DFT results

Rh2CuIn (space group Fm-3m); r²SCAN; reflectivity (450 nm): 55 %; reflectivity (550 nm): 57 %; reflectivity (633 nm): 55 %; reflectivity (650 nm): 55 %